Simulation summary

r²SCAN+rVV10 run on aminated (001) surface of monoclinic HfO₂ with 3.8 bridging NH₂ and 3.8 bridging OH groups per nm², F atom (bonded to B; accepting an H bond from N, accepting an H bond from O) of intact adsorbed BF3, coverage = 0.95/nm2 (remark: the surface is metastable, as it has a lower form) finished: r(F-B) = 1.42 angstrom, accepted H-bond length (H···acceptor, O donor) = 1.67 angstrom, accepted H-bond length (H···acceptor, N donor) = 2.08 angstrom, height above the topmost non-hydrogen atom of the adsorbate-free surface = 1.4 angstrom
r²SCAN+rVV10 run on atomic N adsorbed on α-cristobalite SiO2(101) with 4.9 Cl per nm², adsorbate loading of 0.61 per nm² (remark: at best metastable, as a reacted form is lower in r2SCAN+rVV10) finished: shortest non-bonded adsorbate N to surface Cl distance = 3.32 angstrom